First-principles data

HSE06 on r2SCAN geometries gives an O atom (bonded to 2 In and 1 Ga; to 2 In, 1 Ga and 1 Zn without the defect; 2.14 Å from the defect) at an O vacancy holding two H (charge +2; as one H on metal and a hydroxyl; the missing O was bonded to 3 Zn; nearest metals Zn at 1.8 Å, Zn at 2.2 Å, Zn at 2.5 Å, Zn at 3.2 Å and In at 3.7 Å) in a-InGaZnO4 obtained at a quenching rate of 270 K ps⁻¹ (remark: such values missed their lab check; a learned potential made the glass) a ¹⁷O C_Q of 3.65 MHz.
r2SCAN-D4//ωB97X-D3(BJ) predicts that the gas-phase dissociative ionization e⁻ + MoMeF5 → MoF5⁺ + CH3 + 2 e⁻ (remark: not checked against measurements) has a 0 K thermochemical limit for the reaction of 10.90 eV.
HSE06 on r2SCAN+rVV10 geometries predicts that scandium-doped TiO2 anatase with interstitial hydrogen (1 Sc in place of Ti and 1 H_int in 8 formula units) (lowest-energy configuration found, relaxed to zero stress, space group Cm) (remark: not checked against measurements) has a theoretical bandgap energy of 3.73 eV.
RPBE ΔSCF on r2SCAN+rVV10 geometries gives a surface Co atom (bonded to 9 Co, and to 2 F of the adsorbate; 0.1 Å above the adsorbate-free surface's top heavy atom) beside reacted ClF3 (split into Cl (on Co) and 3 × F (on Co)) on bare Co(0001) (coverage 1.19 per nm²) (remark: its lab check passed, but had no case like this; its calibration, in a metal, may not carry over; other products may be lower; about the mean of a spin-split line) a Co 2p3/2 BE (vs. E_F, one-point calibration to experiment) of 778.15 eV.
r2SCAN+rVV10 gives one O2 molecule on free-standing monolayer 1H-MoS2 with one S vacancy in the upper face (in its physisorption well on the upper side) (remark: the molecule can also react with the sheet) a height of its centre of mass above the sheet's mid-plane of 3.90 Å, a radial distance of the mass center from the surface normal through the defect center of 0.35 Å, an acute angle between the molecule's axis and the sheet's normal of 60 degrees, a q_Bader(molecule) of -0.04 e, a nearest O–Mo distance (O in the molecule, Mo in the sheet) of 3.93 Å and a nearest O–S distance (O in the molecule, S in the sheet) of 3.49 Å.
ωB97M(2) with measured sublimation enthalpies and rev-vdW-DF2's formation energy of the solid predicts that the reaction TaBr5(g) + 9 SiH2I2(g) → TaSi2(s) + 9/2 SiI4(g) + 5/2 SiBr2(g) + 9 H2(g) (remark: the same calculation in ωB97M-V missed its lab check) has a ΔH_rxn(298 K) of 1.98 eV.
ωB97M(2)//PBE0-D3(BJ) gives the gas-phase reaction RuCl2(CO)3 → RuCl(CO)3 + Cl (remark: not checked against measurements) a molar reaction enthalpy at 298 K of 302.9 kJ/mol.
ωB97M-V//ωB97X-D3(BJ) gives gas-phase MgBr(OH) fragmenting into Mg(OH) and atomic bromine (remark: not checked against measurements) a BDE at 0 K of 4.19 eV.
r2SCAN+rVV10 predicts that a 6-atom Mo cluster on TiN(111), with a full layer of O in the places of the next N, and H on one O in three (most stable structure located, not reacted with the substrate) (remark: this method missed its lab check; rests on an intact structure that is metastable against reacting with the surface; an idealized termination) has an average adatom–adatom binding energy per atom of the cluster, isolated-adatom reference (positive = attractive) of 2.10 eV, a detachment energy of one atom to an isolated adatom of 3.32 eV, a formation energy per atom relative to the bulk metal of 2.63 eV, an average binding energy per atom of the supported cluster, free-atom reference (positive = bound) of 3.35 eV, a binding energy relative to separate adsorbed clusters of 4 and 2 atoms (positive if bound) of 4.04 eV and a binding energy relative to separate adsorbed clusters of 3 and 3 atoms (positive if bound) of 5.21 eV.
r2SCAN meta-GGA gives one extra Ca atom in 7% F fluorosilicate glass (SiOF) (charge state 0, averaged over the lowest-energy site in each cell) (remark: the glass is a bond-switching model) a Bader partial charge of calcium of 1.68 e and a total spin moment M_tot of 0 μB.
harmonic transition-state theory on RPBE//rev-vdW-DF2 gives the dissociation of adsorbed HCl into adsorbed Cl and H on Ru(0001) (remark: no saddle was found on the path) a log₁₀(k_−1/s⁻¹), reverse step, per site with θ = 1 for each reacting adsorbate, T = 300 °C of -1.0 and a log10 of the reaction probability per gas-surface collision at 300 °C of -2.3.
r2SCAN meta-GGA predicts that Al on In's site next to C on O's site in bixbyite In2O3 (Ia-3) (charge +2, C1 symmetry, local vibrational mode: the 5th highest of 7, mainly a stretch of O-Al) (remark: the structure may be metastable in r2SCAN) has a modal KE fraction (O neighbour, 1.77 Å from defect Al) of 0.71, a fractional contribution of the defect's aluminum atom to the kinetic energy of the mode of 0.20 and an angular deviation from ⟨110⟩ of the motion of the aluminum atom in the defect of 5 deg.
RPBE on r2SCAN geometries predicts that substitutional Ag on the Cu site at the maximum of the generalized stacking fault energy (GSFE) curve for 1/2[1-10] slip on the (110) plane in cubic Cu (Fm-3m, no. 225) (remark: not checked against measurements) has an E_seg at the site nearest the fault plane, negative for binding of -0.042 eV.
ωB97M-V//ωB97X-D3(BJ) predicts that the gas-phase dissociative ionization e⁻ + GeH3(OtBu) → GeH3 + OtBu⁺ (rearranged) + 2 e⁻ (remark: not checked against measurements) has a 0 K thermochemical limit for the reaction of 9.52 eV.
PBEsol ΔSCF on r2SCAN+rVV10 geometries predicts that an O atom (in C2H3O2; bonded to C; accepting an H bond from N) of reacted acetic acid (split into C2H3O2 (on Hf) and H (on N)) on aminated (001) surface of monoclinic HfO2 with 3.8 bridging NH2 and 3.8 bridging OH groups per nm² (areal coverage of 0.95 per square nanometer) (remark: its lab check passed, but had no case like this; the surface is metastable, as it has a lower form; other products may be lower) has a BE(O 1s) relative to E_vac of the surface prior to adsorption (single-line experimental calibration) of 536.21 eV and a binding energy offset of the oxygen 1s photoemission peak from the substrate's own peak of 1.40 eV.
r2SCAN+rVV10 gives BF3 adsorbed on the W(110)(2×1)-O surface with O in threefold hollows at 1/2 ML (0.88 intact molecules per nm²) a net Bader charge of the adsorbate of -0.01 e and a change in work function on adsorption (ΔΦ) of 0.57 eV.